Q: What does r2SCAN+rVV10 give for a top Ga atom (originally bonded to 3 O) carrying 3 Cl and 2 NH3 (the surface has 3 H on its O atoms) on clean β-Ga2O3(010) surface (lateral cell area of 1.37 nm²) (remark: a state may be metastable; the surface is metastable, as it has a lower form)?
A: The QTAIM charge of the Ga atom is 1.82 e, the Q_Bader(ligands, total) is -1.64 e, the outward atomic displacement of Ga is 2.28 Å, the shortest Ga-surface bond distance, d_min is 1.94 Å and the Nb(Ga–surface), remaining is 1.